Computed values

[r2SCAN+rVV10 on r2SCAN geometries] silicon [#227], (111) cleavage through a layer of substitutional Be on Si sites, 1.95 Be atoms/nm² (1 per 4 primitive surface cells), charge-neutral supercell, cleaved between atomic layers 2.36 Å apart (remark: not checked against measurements; may depend on the slab's thickness; less certain, as the guest may lift the face's reconstruction): change in the relaxed work of separation per Be atom (its segregation energy from the crystal to the new surface, negative if it embrittles) = -1.83 eV, relative change in the relaxed work of separation (from the pure crystal's) = -17.3 %, relaxed work of separation (both faces together) = 2.73 J/m²